Computed values

Compound, Space group, Case, Theory, Result
LiNaSiH6, F-43m, "(110) slab, 7.5 Å film", rSCAN, ionization energy 4.9 eV
Ru3Pt, Imm2, "(100) surface, 8.1 Å film", MACE-MPA-0 (machine-learned potential), surface energy σ 2.8 J/m^2
GaLiNaH2, -, "(110) film, about 8 Å thick (on the ordered crystal's own axes), with K for the outermost Na", rev-vdW-DF2, E_vac − EF 1.8 eV
CoFe4, C2/m, "(100) slab, 11.4 Å film", MACE-MPA-0 (machine-learned potential), surface energy σ 2.8 J/m^2
TiSiO4, P2/c, "(001) slab, 4.5 Å film", DFT-PBE, CBM depth below vacuum 4.4 eV
AlGaP2, P-4m2, -, DFT-PBEsol, a 3.860 angstrom; c 5.448 angstrom
Pb4SSeTe2, R3m, -, DFT (LDA), K0 54 GPa
SnSi2Ge3, P3m1, "(11-20) surface, 4.0 Å film, hydrogen-capped", DFT-PBEsol, CBM depth below vacuum 3.0 eV